Calculated properties

- tetragonal Nb3Al4 (space group I4/mmm): PET-OMAD-S (machine-learned potential) volume 17 Å³ per atom